Computed values

We ran PBEsol ΔSCF on r2SCAN+rVV10 geometries on an O atom (bonded to H and O) of intact adsorbed H2O2 on fluorinated monoclinic HfO2(-111), with 18.3 F per nm² (coverage 0.76 per nm²) (remark: its lab check passed, but had no case like this; the surface is metastable, as it has a lower form; a bond of the surface opens; less sure, as electrons probably drifted into a level that the hole pulls down) and found that its BE(O 1s) relative to E_vac of the surface prior to adsorption (single-line experimental calibration) is 541.37 eV and its O 1s relative binding energy (substrate line set to zero) is 3.54 eV.
We ran PBEsol ΔSCF on r2SCAN+rVV10 geometries on an O atom (bonded to H and C, and to Al of the surface; donating an H bond to O) of intact adsorbed EtOH on hydroxylated α-Al₂O₃(0001) substrate with 5.1 × 10¹⁴ terminal and 5.1 × 10¹⁴ bridging OH groups per cm² (adsorbed at a surface density of 0.73 × 10¹⁴ per cm²) (remark: a bond of the surface opens) and found that its BE(O 1s) relative to E_vac of the surface prior to adsorption (single-line experimental calibration) is 539.84 eV and its O 1s relative binding energy (substrate line set to zero) is 3.33 eV.